Calculated properties

According to HSE06-D3(BJ)//r²SCAN+rVV10, the etch step (*Ge)(*GeH)(*Si)Si(OH) + HF(g) → (*Ge)(*GeH)(*Si)SiF + H2O(g) (HF replacing OH) on Si0.5Ge0.5(100) with Si–OH and Ge–H on every dimer, alternating between the two sides of the row (scission of the 1.66 Å bond at the Si center initially coordinated by one O (1.66 Å), one Si (2.36 Å) and two Ge (2.40, 2.47 Å), 1.22 nm² cell) (remark: its k-points omit Γ, so the gap may be too wide; one random arrangement of the alloy) has a theoretical pre-reaction bandgap of the thin slab with surface states of 1.89 eV, a highest occupied level of the slab relative to the vacuum level before reaction of -4.99 eV, a lowest unoccupied orbital energy of the initial slab on the absolute vacuum scale of -3.10 eV, a theoretical band gap of the thin slab at the transition state, including surface states of 1.86 eV, a theoretical Eg (thin slab with surface states, after the step, any gaseous product desorbed) of 1.89 eV and a highest occupied energy level of the slab relative to vacuum after the reaction step and removal of any gaseous product of -5.17 eV.
At the HSE06-D3(BJ)//r²SCAN+rVV10 level, a neutral Sn atom on Si's site in 4H-SiC(000-1) covered by adsorbed hydrogen (cell area 0.98 nm²) (remark: its k-points omit Γ, so the gap may be too wide) shows a theoretical gap of the thin slab with its surface states (with Sn in the sixth atomic layer) of 3.71 eV, a highest occupied level of the slab (with Sn in the sixth atomic layer, relative to vacuum) of -4.49 eV and a lowest unoccupied level of the slab (with Sn in the sixth atomic layer, relative to vacuum) of -0.78 eV.
According to HSE06-D3(BJ)//r²SCAN+rVV10, the etch step (*O)SiF3 + PF5(g) → *OPF4 + SiF4(g) (PF5 breaking the last Si-O back bond; once the site has reacted with 2 HF) on amorphous SiO2 with 4.1 OH per nm² (at the Si that starts bonded to F at 1.56, F at 1.57, F at 1.57 and O at 1.60 Å, whose 1.60 Å bond breaks, 1.45 nm² cell) (remark: one patch of a glass that a learned potential made; one site of one small amorphous model; the surface is metastable, as it has a lower form) has a theoretical pre-reaction bandgap of the thin slab with surface states of 7.52 eV, a highest occupied level of the slab relative to the vacuum level before reaction of -9.15 eV, a lowest unoccupied orbital energy of the initial slab on the absolute vacuum scale of -1.62 eV, a theoretical band gap of the thin slab at the transition state, including surface states of 7.46 eV, a theoretical Eg (thin slab with surface states, after the step, any gaseous product desorbed) of 7.44 eV and a highest occupied energy level of the slab relative to vacuum after the reaction step and removal of any gaseous product of -8.89 eV.
According to HSE06-D3(BJ)//r²SCAN+rVV10, the etch step (*C)3Si(OH) + HF(g) → (*C)3SiF + H2O(g) (HF replacing OH) on OH/4H-SiC(0001) (1 OH per surface Si site) (cell area 0.98 nm²) (remark: on the hexagonally stacked one of this polytype's two terraces) has a theoretical pre-reaction bandgap of the thin slab with surface states of 3.38 eV, a highest occupied level of the slab relative to the vacuum level before reaction of -6.29 eV, a lowest unoccupied orbital energy of the initial slab on the absolute vacuum scale of -2.91 eV, a theoretical Eg (thin slab with surface states, after the step, any gaseous product desorbed) of 3.38 eV, a highest occupied energy level of the slab relative to vacuum after the reaction step and removal of any gaseous product of -6.43 eV and a lowest unoccupied energy level of the slab relative to vacuum after the reaction step and removal of any gaseous product of -3.05 eV.
According to HSE06-D3(BJ)//r²SCAN+rVV10, the etch step (*Si)Si(OH)3 + H2O(g) + NH3(g) → *SiH + NH3(g) + Si(OH)4(g) (H2O breaking the last Si-Si back bond, with NH3 as the proton's relay; once the site has reacted with 2 H2O) on Si(111) surface with each topmost Si atom bonded to one H atom (cell area 1.15 nm²) (remark: its k-points omit Γ, so the gap may be too wide; may include the relief of strain in an etched pit) has a theoretical Eg (thin slab with surface states, after the step, any gaseous product desorbed) of 1.93 eV, a highest occupied energy level of the slab relative to vacuum after the reaction step and removal of any gaseous product of -5.30 eV and a lowest unoccupied energy level of the slab relative to vacuum after the reaction step and removal of any gaseous product of -3.37 eV.
According to HSE06-D3(BJ)//r²SCAN+rVV10, the etch step (*Ge)(*GeH)GeF2 + F2(g) → (*Ge)GeF3 + *GeHF (F2 breaking the Ge-Ge chain bond; once the site has reacted with 1 HF) on Ge(110) surface with each topmost Ge atom bonded to one H atom (cell area 1.36 nm²) (remark: its k-points omit Γ, so the gap may be too wide) has a theoretical pre-reaction bandgap of the thin slab with surface states of 2.40 eV, a highest occupied level of the slab relative to the vacuum level before reaction of -5.41 eV, a lowest unoccupied orbital energy of the initial slab on the absolute vacuum scale of -3.01 eV and a theoretical band gap of the thin slab with adsorbed products, including surface states of 2.42 eV.
At the r²SCAN+rVV10 level, the etch step (*N)2(*NH)HfF + H2O(g) → (*N)2HfF(OH)···*NH2 (H2O adding across the Hf-N back bond (to *NH); Hf in place of the reacting Si atom; the site also has a dative bond to *NH) on (0001)-oriented β-Si3N4 covered by NH2 and NH species at respective areal densities of 6.0 and 6.0 per nm² (cell area 1.50 nm²) shows a theoretical pre-reaction bandgap of the thin slab with surface states of 3.85 eV, a theoretical band gap of the thin slab at the transition state, including surface states of 3.87 eV and a theoretical band gap of the thin slab with adsorbed products, including surface states of 3.90 eV.
At the HSE06-D3(BJ)//r²SCAN+rVV10 level, a neutral P atom on N's site in adsorbate-free AlN(11-20) (cell area 1.07 nm²) (remark: its k-points omit Γ, so the gap may be too wide) shows a theoretical gap of the thin slab with its surface states (with P in the fifth atomic layer) of 4.20 eV, a highest occupied level of the slab (with P in the fifth atomic layer, relative to vacuum) of -6.05 eV and a lowest unoccupied level of the slab (with P in the fifth atomic layer, relative to vacuum) of -1.84 eV.